Calculated properties

Calculations on a nitrogen atom occupying an oxygen lattice site neighboring a fluorine atom occupying an oxygen lattice site in IGZO in P2/m (ordered cation sublattice, most stable configuration taken separately for each charge state) with hybrid DFT (HSE06) (remark: the supercell may bias an open shell's anisotropy; not checked against measurements) yield a change in defect formation energy at -1.5% volumetric strain under hydrostatic deformation, charge state +1, Fermi level at the VBM of 110 meV, a change in defect formation energy at +1.5% volumetric strain under hydrostatic deformation, charge state +1, Fermi level at the VBM of -113 meV, a change in defect formation energy at -2% biaxial strain in the (001) plane for charge state +1, with the Fermi level at the VBM of -94 meV, a change in defect formation energy at +2% biaxial strain in the (001) plane for charge state +1, with the Fermi level at the VBM of 108 meV, a ΔE_f (q = +1, E_F = E_VBM) at -1% strain under uniaxial stress along [100] of -11 meV and a ΔE_f (q = +1, E_F = E_VBM) at +1% strain under uniaxial stress along [100] of 12 meV.
Calculations on gas-phase negative ion formation via e⁻ + IrH2F → IrHF⁻ + H with ωB97M-V//ωB97X-D3(BJ) (remark: not checked against measurements) yield a thermochemical threshold E_th(0 K) of 0.52 eV.